First-principles data

an O vacancy near the interface of SiO2 on 4H-SiC(1-100), 5.5 Å into the amorphous SiO2 from interface 2, at a site bonded to 2 Si by HSE06 (remark: one site in one model) => net spin moment (charge state +2) 0.00 μB, shortest distance across the vacancy, Si-Si (charge state +2) 4.39 Å